First-principles data

formula  symmetry  system  method  result
β-digallium triselenide  -  +1.6% (001) biaxial strain, out-of-plane dimension fixed  r2SCAN meta-GGA  static dielectric constant ε_0 10.5
NiAs-type SnCu  P63/mmc, hexagonal  (0001) plane strained biaxially by -1%  PET-MAD-S 1.6 (machine-learned potential)  lowest optical-branch frequency at the BZ center (negative for an imaginary mode) 103.6 cm^-1